Compound	Case	Functional	Remark	Result
glassy Ga2O3	Ga atom (neighbours O at 1.87, 1.88, 1.92, 1.94 and 2.22 Å; nearest metal Ga at 2.81 Å; 2.31 Å from the defect) at an O vacancy (charge +2; the missing O was bonded to 3 Ga; nearest metals Ga at 2.2 Å, Ga at 2.3 Å, Ga at 2.7 Å, Ga at 3.3 Å and Ga at 3.8 Å)	HSE06 ΔSCF on r2SCAN geometries	not checked against measurements; a learned potential made the glass; without the cell's charged background, about 0.2 eV higher per unit of positive charge	Ga 2p XPS binding energy shift vs. the mean over Ga atoms in the defect-free film 0.56 eV
dissociative attachment process e + SiHFI2 → H⁻ + SiFI2 in the gas phase	-	PBE0-D3(BJ)//ωB97X-D3(BJ)	not checked against measurements	thermodynamic threshold energy at 0 K 2.93 eV
uncovered Mo(110) vs. NH2/NH-terminated amorphous Si3N4 (4.3 and 4.3 per nm² respectively)	initial uptake of dicarbonyl(methylcyclopentadienyl)(nitrosyl)molybdenum with no inhibitor, gas-phase precursor at a pressure of 10 Pa	transition-state theory on rev-vdW-DF2//r2SCAN+rVV10 (no better than guessing on published processes)	this method missed its lab check on sticking probabilities; first steps on ideal surfaces, not a film's selectivity; one patch of a glass that a learned potential made; the slab has a lower form; this approach missed its lab check on selectivity; uptake on Mo(110) may be too high	log10 of the uptake rate ratio of Mo(110) to Si3N4 at 150 °C 12.9; log10 of the uptake rate ratio of Mo(110) to Si3N4 at 250 °C 11.5; log10 of the uptake rate ratio of Mo(110) to Si3N4 at 350 °C 10.5
F impurity at the (10-11) symmetric tilt boundary with [1-210] tilt axis in hexagonal close-packed Ru	areal solute density 1/0.66 nm⁻²	r²SCAN	only its sign was checked against measurements	Rice-Wang change in work of separation per solute atom, solute left in its as-cleaved position (negative if embrittling) -3.15 eV; ΔW_sep per unit area, no solute redistribution after cleavage -0.77 J/m2
Ir(CH3C(CH2)CH3)F5 adsorbed on Al/Ir-terminated IrAl(110)	-	r2SCAN+rVV10//rev-vdW-DF2	the same calculation in rev-vdW-DF2 missed its lab check	formation energy ΔEf with respect to solid iridium and gaseous CH4, HF and H2 3.21 eV
clean NiSi(010) (Pnma setting, b the shortest axis)	surface Si atom (bonded to 4 Ni and Si, and to P of the adsorbate; 0.1 Å above the adsorbate-free surface's top heavy atom; one of 2 alike) beside reacted PH3 (split into PH2 (on Si) and H (on Si)), surface coverage 0.89 nm⁻²	r2SCAN on r2SCAN+rVV10 geometries	the thin slab distorts; the surface is metastable, as it has a lower form; other products may be lower	ground-state Bader charge of Si 0.56 e; Bader atomic charge q(Si) in the core-hole final state, hole charge counted -0.37 e; initial-state Si 2p3/2 CLS range over like atoms (max − min) 0.05 eV
isolated slab with 3 metal-atom layers built from bulk ferroelectric Pca21 ZrO2 in the (001) orientation	polar axis along c, 2 H2O adsorbed on each surface and 1 H⁺ transferred from the positive to the negative surface per 27 Å² cell	r2SCAN on r2SCAN+rVV10 geometries	not checked against measurements; rough, as the bare film leaves this phase	H2O uptake energy per cell with respect to the clean slab (negative values favor uptake) -5.470 eV
Sb–Ir pair (neutral atoms, isolated)	lowest of the calculated electronic states	scalar-relativistic r2SCAN	-	E_HOMO at R = 1.5 Å -4.93 eV; E_HOMO at R = 1.6 Å -5.38 eV; E_HOMO at R = 1.8 Å -4.98 eV; E_HOMO at R = 2 Å -4.70 eV; E_HOMO at R = 2.2 Å -4.59 eV